Computed values

- ZnCuRbSe$_2$ in Cmme: PBEsol average volume per atom 25.0 Å³/atom
- Ga$_4$CdP$_4$Se in R3m: WC calculated band gap 1.09 eV
- Ga$_2$Cu$_3$ScO$_6$ in P$\bar{3}$m1: LDA effective mass of electrons 0.48 m₀
- Y5B in R-3m: OFR2 (remark: doubtful: it includes the strain energy of another functional's geometry) formation enthalpy 0.02 eV/atom
- CuNi$_4$Ti in F$\bar{4}$3m, in the ScNi$_4$Cu lattice: LDA (VWN) (remark: doubtful) N(E) within ~0.2 eV of E$_F$ 0.682 states/eV per atom
- In2Ga3Al2As7 in R3m: PBEsol (remark: without LO-TO splitting) highest-frequency Γ mode without LO–TO splitting 366 1/cm
- Mg2CdZn2Te5 in I-4m2: PET-MAD-S 1.6 (machine-learned potential) B$_0$ 40 GPa
- Al$_4$Nb$_2$La in I4/mmm: HISS+SOC average volume per atom 19.3 Å³/atom
- Hg$_4$BeS$_5$ in I$\bar{4}$: PET-OMAD-S+D3(BJ) (machine-learned potential) average volume per atom 21.7 Å³/atom
- MgGeP2 in I-42d, at 1.5 GPa: HSE06 calculated min. direct gap 2.046 eV; vs expt.: MgGeP2 (sphalerite, F-43m) at ambient pressure: band gap = 2.0 eV
- Ga$_2$Se$_2$Te in R$\bar{3}$m, under biaxial strain of +1% in the (0001) plane: rVV10 (remark: without LO-TO splitting) highest-frequency Γ mode without LO–TO splitting 208 1/cm
- Ba2PbSnSe3S in Pm: PBEsol formation enthalpy -1.25 eV/atom
- TiCo2Ge in Fm-3m, on the lattice of TiCo2Si: WC N(E) within ~0.2 eV of E$_F$ 0.424 states/eV per atom, mean magnitude of the group velocity on the Fermi surface 2.524 10⁵ m/s, spin polarization ratio near the Fermi energy 20.10 %, maximum local spin moment 0.988 Bohr magnetons
- IrV$_6$Ge in Pm$\bar{3}$: HSE06 B$_0$ 238 GPa
- W$_3$Ta in Immm, under biaxial strain of +2% in the (001) plane: r2SCAN longest Ta–neighbour distance in the first coordination sphere 2.821 Å, perpendicular strain ε$_⊥$ along the (001) normal -1.771 %
- ordered ZnIn$_{0.5}$Ga$_{0.5}$ in P4/mmm: LDA N(E) within ~0.2 eV of E$_F$ 0.343 states/eV per atom